Q: What does PBE give for AlCsSeTe (Fmmm) (+1.5% uniaxial strain along [010])?
A: The energy relative to the unstrained cell is 0.356 meV/atom and the uniaxial stress, positive in tension is 0.227 GPa.

Q: What does MACE-MPA-0 (machine-learned potential) give for cubic SrF2 (Fm-3m) (+1% biaxial strain in the (001) plane)?
A: The energy relative to the unstrained cell is 1.384 meV/atom and the mean in-plane stress, positive in tension is 1.289 GPa.

Task: estimate the PBEsol result for ScGaIn2O6 (R3) (+3.6% shear strain between [11-20] and [0001]).
Answer: energy relative to the unstrained cell 3.208 meV/atom and shear stress 2.427 GPa

Q: What does PBE+D3(BJ) give for GaTlSeTe (P-6m2) (+3% biaxial strain in the (0001) plane, other dimensions held)?
A: The energy relative to the unstrained cell is 12.35 meV/atom and the mean in-plane stress, positive in tension is 2.106 GPa.

Task: estimate the rigid-ion Morse (force field) result for TiMg2SiO6 (R3) (+3% uniaxial strain along [0001], other dimensions held).
Answer: energy relative to the unstrained cell 7.812 meV/atom and uniaxial stress, positive in tension 8.217 GPa

Task: estimate the PBEsol result for AlGa2As3 (P3m1) (+2.4% biaxial strain in the (0001) plane).
Answer: energy relative to the unstrained cell 12.34 meV/atom and mean in-plane stress, positive in tension 3.482 GPa

Q: What does rev-vdW-DF2 give for Sn3TiS7Se (P3m1) (-3% uniaxial strain along [11-20])?
A: The energy relative to the unstrained cell is 7.709 meV/atom and the uniaxial stress, positive in tension is -3.606 GPa.

Task: estimate the CHGNet 0.3.0 (machine-learned potential) result for VTiO4 (Pmmm) (-1.5% biaxial strain in the (001) plane, other dimensions held).
Answer: energy relative to the unstrained cell 6.996 meV/atom and mean in-plane stress, positive in tension -7.627 GPa

Q: What does LDA give for GeSi3 (R3m) (+1.5% biaxial strain in the (0001) plane, other dimensions held)?
A: The energy relative to the unstrained cell is 6.384 meV/atom and the mean in-plane stress, positive in tension is 3.289 GPa.

Task: estimate the LDA result for 2H-PbI2 (P-3m1) (-0.75% biaxial strain in the (0001) plane).
Answer: energy relative to the unstrained cell 0.408 meV/atom and mean in-plane stress, positive in tension -0.224 GPa

Task: estimate the CHGNet 0.3.0 (machine-learned potential) result for MnLi2F5 (C2/c) (+2% uniaxial strain along [010], other dimensions held) (remark: not the ground state).
Answer: energy relative to the unstrained cell 0.916 meV/atom and uniaxial stress, positive in tension 1.219 GPa

Q: What does PET-OMat-S (machine-learned potential) give for IrNi2Cu2Al5 (Cm) (-2% biaxial strain in the (001) plane)?
A: The energy relative to the unstrained cell is 9.376 meV/atom and the mean in-plane stress, positive in tension is -5.538 GPa.

Task: estimate the rigid-ion Morse (force field) result for Ca2SnO4 (Pbam) (+2.4% shear strain between [100] and [010]).
Answer: energy relative to the unstrained cell 1.823 meV/atom and shear stress 1.846 GPa

Task: estimate the rigid-ion Morse (force field) result for ZrSrO3 (Pnma) (+2.25% biaxial strain in the (001) plane).
Answer: energy relative to the unstrained cell 12.40 meV/atom and mean in-plane stress, positive in tension 6.169 GPa

Task: estimate the LDA result for Cu2InAlTe4 (I-4) (-1.2% uniaxial strain along [110]) (remark: doubtful: it includes the strain energy of another functional's geometry).
Answer: energy relative to the unstrained cell -0.186 meV/atom

Q: What does PBEsol give for ordered In0.5Ga0.5Sb (P3m1) (+2% biaxial strain in the (0001) plane)?
A: The energy relative to the unstrained cell is 6.703 meV/atom and the mean in-plane stress, positive in tension is 1.828 GPa.